Simulation summary

1. ZnTe (space group F4̄3m, cubic), full 60° dislocation, Burgers vector 1/2⟨110⟩, line along ⟨110⟩, glide plane (111), core structure: glide set, with a 5/7 ring and a single period, dipole array with cores 21 Å apart: r²SCAN (remark: not checked against measurements; the cell has little or no gap, so it may not be converged) shortest Zn-Te bond length at the Zn core 2.58 Å, maximum Zn–Te bond length at the Zn core 2.91 Å, homonuclear Zn-Zn bond length, Zn core 2.33 Å